Computed values

We ran PET-OMat-S+D3(BJ) (machine-learned potential) on InHgKBr6 in P312 and found that its elastic stiffness constant C44 is 5.76 GPa, its ν_VRH is 0.382, its polycrystalline longitudinal sound velocity is 2.225 km/s, its vt (polycrystal) is 0.973 km/s and its elastic-constant Debye temperature TD is 100.9 K.